- Cs6Cd2O5 [C2/m, no. 12]: r²SCAN+rVV10 cell volume per atom 26.8 Å3/atom